When the (1 0 -1) facet of Sb3AsSe6 (space group P2_1/m) (top layer Se, then Sb, Se and Sb, from the bulk band edges) is calculated with r2SCAN+rVV10, the electron affinity is 5.0 eV.

We ran HSE on the (001) surface of Ba(OH)Br (space group Pnma) (ending in Br over BaH, from the bulk band edges) and found that its electron affinity is 1.3 eV.

When the (1 1 1) facet of ζ-Nb2O5 (top layer O, then O and O, from the bulk band edges) is calculated with HSE, the electron affinity is 4.2 eV. As measured, Nb2O5 (phase not stated) has an electron affinity of 4.25 eV (from conduction band minimum versus vacuum).

We ran HSE on the (1 0 0) facet of Ba2ZnTeO6 (space group Fm-3m) (top layer O, then 2 Ba, from the bulk band edges) and found that its electron affinity is 2.1 eV.

We ran HSE on the (1 0 1) facet of CoPO3F·3H2O (space group P-1) (top layer 2 H (out of OH2), then O, FH, O (out of OH2) and OH, from the bulk band edges) and found that its electron affinity is 2.1 eV.

We ran HSE on the (1 0 0) facet of CuTi2O2(PO4)2 (space group P2_1/c) (top layer half a layer of Cu, then O, from the bulk band edges) and found that its electron affinity is 5.2 eV.

When the (0 1 0) facet of Sr2PbO4 (space group Pbam) (top layer O, then Pb, from the bulk band edges) is calculated with HSE, the electron affinity is 4.5 eV.

When the (100) surface of Ba4Zr3S10 (space group I4/mmm) (ending in Ba4Zr3S10 over Ba4Zr3S10, from the bulk band edges) is calculated with HSE, the electron affinity is 3.9 eV.

We ran r²SCAN on the (101) surface of Sr2Ti2As2OF2 (space group I4/mmm) (ending in Sr over F, from the bulk band edges) and found that its electron affinity is 2.5 eV.

We ran HSE on the (100) surface of K2MoO4 (space group C2/m) (ending in K over O, 2 O, K and MoO, from the bulk band edges) and found that its electron affinity is -0.1 eV.

When the (001) surface of CuAuSeS3 (space group P21/m) (ending in S over Cu, from the bulk band edges) is calculated with HSE, the electron affinity is 4.6 eV.

We ran HSE on the (01-11) facet of Sr3ZnNb2O9 (space group P-3m1) (top layer Sr2O2 (out of Sr3O3), then ZnNb2O6, from the bulk band edges) and found that its electron affinity is 0.7 eV.

When the (0001) facet of KErTe2 (space group R-3m) (top layer half a layer of K, then Te, from the bulk band edges) is calculated with r2SCAN+rVV10 (remark: 4f levels left out), the electron affinity is 0.3 eV.

When the (0 0 1) facet of Cu2CdSnTe3Se (space group Cm) (top layer half a layer of Cu, then TeSe, from the bulk band edges) is calculated with r2SCAN+rVV10, the electron affinity is 4.7 eV.

When the (0 0 1) facet of CuAl3P2Se2 (space group P-4m2) (top layer half a layer of Cu, then Se, from the bulk band edges) is calculated with r²SCAN, the electron affinity is 3.6 eV.

When the (1 1 0) facet of Li4PbO4 (space group Cmcm) (top layer Li, then 2 Li, from the bulk band edges) is calculated with r²SCAN, the electron affinity is 3.4 eV.

We ran HSE on the (1 1 -1) facet of Y5GaS9 (space group P-1) (top layer Y5S9, then 2 Ga, from the bulk band edges) and found that its electron affinity is 3.4 eV.

When the (10-17) facet of MgMnGa2O6 (space group R3) (top layer O, then Mg (out of MgGa), O and Mn, from the bulk band edges) is calculated with HSE, the electron affinity is 4.0 eV.

When the (0 1 1) facet of CsSmMnSe3 (space group Cmcm) (top layer Mn, then Se, from the bulk band edges) is calculated with r2SCAN+rVV10 (remark: 4f levels left out), the electron affinity is 3.1 eV.

We ran r2SCAN+rVV10 on the (1 0 1) facet of RbPrTe4 (space group P4/nbm) (top layer Te, then Te and RbPr, from the bulk band edges) (remark: 4f levels left out) and found that its electron affinity is 3.4 eV.

When the (1 0 0) facet of SbO(SO4) (space group P-1) (top layer O, then S, O, 2 O and O, from the bulk band edges) is calculated with HSE, the electron affinity is 5.8 eV.

We ran HSE on the (11-20) facet of 2H-BaMnO3 (space group P6_3/mmc) (top layer O, then BaMnO, from the bulk band edges) and found that its electron affinity is 3.2 eV.

We ran r2SCAN+U on the (0 0 1) facet of Sr2TaMoO6 (space group I4/m) (top layer Sr2O2, then TaMoO4, from the bulk band edges) and found that its electron affinity is 0.3 eV.

We ran r²SCAN on the (0 1 0) facet of Na2CN2 (space group C2/m) (top layer Na2CN2, then Na2CN2, from the bulk band edges) and found that its electron affinity is 0.8 eV.

When the (1 0 1) facet of BaCaO2 (space group Pnma) (top layer Ba, then O and Ba, from the bulk band edges) is calculated with HSE, the electron affinity is -1.2 eV.

When the (1 1 1) facet of Y2MgVO6 (space group P2_1/c) (top layer 3 O, then O, from the bulk band edges) is calculated with r2SCAN+U, the electron affinity is 4.0 eV.

When the (11-20) facet of ternary skutterudite Rh2Ge3Se3 (space group R-3) (top layer Ge, then Ge2Se2, from the bulk band edges) is calculated with r²SCAN, the electron affinity is 4.0 eV.

When the (1 0 0) facet of post-perovskite CaPtO3 (top layer CaPtO3, then CaPtO3, from the bulk band edges) is calculated with r²SCAN, the electron affinity is 3.1 eV.

We ran HSE on the (0001) surface of La5Si3O13 (space group P63/m) (ending in La over 3 O, from the bulk band edges) and found that its electron affinity is 1.7 eV.

When the (0 0 1) facet of Pd2US4 (space group I4_1/a) (top layer half a layer of Pd, then 2 S, from the bulk band edges) is calculated with HSE, the electron affinity is 5.3 eV.

When the (1 0 -1) facet of SrV(BO3)2 (space group P-1) (top layer O, then half a layer of Sr and B, from the bulk band edges) is calculated with HSE, the electron affinity is 3.9 eV.

When the (3 3 1) facet of K2PtCl6-type Rb2ZrCl6 (top layer 2 Cl (out of RbCl3), then RbCl (out of RbCl3) and Zr, from the bulk band edges) is calculated with HSE, the electron affinity is 3.3 eV.